With hybrid DFT (HSE06), we obtain for a copper-for-zinc substitution complexed with an oxygen-site vacancy (Cu(Zn)–V(O)) in wurtzite zinc monoxide in #186 (charge 0, spin 1/2, about Cs symmetry, nucleus: Cu with 3 O at 1.91 to 1.95 Å, part of the defect and with the most spin) (remark: not checked against measurements; this charge is never the stable one; the sign means little, as η is near 1) a nuclear quadrupole coupling constant e²qQ/h of ⁶³Cu of 114 MHz and a ηQ of 0.95.
Calculations on a magnesium-for-aluminum substitution complexed with the copper interstitial (Mg(Al)–Cu(i)) in corundum (aluminium oxide) (charge -1, spin 1/2, about C3 symmetry, nucleus: Cu with 2 Al at 2.12 to 2.35 Å and 6 O at 2.14 to 2.18 Å, part of the defect, 2.12 Å from the atom with the most spin) with r²SCAN on HSE06 geometries (remark: not checked against measurements; this charge is never the stable one) yield a nuclear quadrupole coupling constant e²qQ/h of ⁶³Cu of -7.87 MHz.
Calculations on Zr on Hf's site next to interstitial Cu in monoclinic HfO2 in P21/c (charge 0, spin 1/2, about C1 symmetry, nucleus: Cu with 3 O at 1.95 to 2.19 Å, 1 Zr at 2.55 Å and 3 Hf at 2.63 to 2.74 Å, part of the defect, 2.55 Å from the atom with the most spin) with r²SCAN on HSE06 geometries (remark: not checked against measurements; this charge is never the stable one) yield a nuclear quadrupole coupling constant e²qQ/h of ⁶³Cu of -39.8 MHz.
Calculations on Cu on Si's site in 3C-SiC in F-43m (3C polytype, charge 0, spin 3/2, about Td symmetry, nucleus: Cu with 4 C at 2.01 Å, part of the defect and with the most spin) with hybrid DFT (HSE06) (remark: not checked against measurements) yield a nuclear quadrupole coupling constant e²qQ/h of ⁶³Cu of 0.00 MHz.